In2O3 in the amorphous phase, In atom (bonded to 5 O and 1 H; to 5 O without the defect; 2.02 Å from the defect) at an O vacancy holding one H (charge +1; as H on metal; the missing O was bonded to 4 In; nearest metals In at 2.3 Å, In at 2.4 Å, In at 2.5 Å, In at 2.5 Å and In at 3.0 Å) / r²SCAN (remark: not checked against measurements; a learned potential made the glass; without the cell's charged background, about 0.2 eV higher per unit of positive charge; with the core hole its sign may differ) / initial-state indium 1s core-electron binding energy minus its mean value in the film without defects -0.55 eV / initial-state ΔBE(In 1s) vs. the same atom without the defect -0.12 eV